{"formula": "CdPbSeTe", "sg": "R3m, #160", "case": "(11-20) slab, slab thickness = 6.4 Å", "xc": "PET-OMat-S (machine-learned potential)", "surface energy γ [J m-2]": 0.2}
{"formula": "Pt3Ir", "sg": "P4/mmm, #123", "case": "(110) slab, slab thickness = 4.0 Å", "xc": "optB88-vdW", "remark": "doubtful: it includes the strain energy of another functional's geometry", "surface energy γ [J m-2]": 2.3}
{"formula": "GaAlSbBi", "sg": "R3m", "case": "(11-20) surface, 9.0 Å film", "xc": "DFT-PBEsol", "remark": "doubtful: it includes the strain energy of another functional's geometry", "surface energy γ [J m-2]": 0.5}
{"formula": "TiHfO4", "sg": "I-4m2, #119", "case": "(100) slab, slab thickness = 3.9 Å", "xc": "PW91", "remark": "doubtful: it includes the strain energy of another functional's geometry", "surface energy γ [J m-2]": 0.6}